Simulation summary

1. bare alpha-Al$_{2}$O$_{3}$ (0001), surface O atom (bonded to 5 Al; 2.1 Å below the adsorbate-free surface's top heavy atom; one of 3 alike) beside reacted GeCl4 (split into Cl3Ge (on Al and O) and Cl (on Al)), adsorption density 0.73 nm⁻²: r²SCAN+rVV10 (remark: other products may be lower) shortest O–Al bond length 1.88 angstrom, maximum bond distance r$_{max}$(O–Al) 2.24 angstrom